Simulation summary

crystal; symmetry; theory; enthalpy of formation [eV/atom]
MoCoSi; F4̄3m; PET-OMat-S (machine-learned potential); -0.2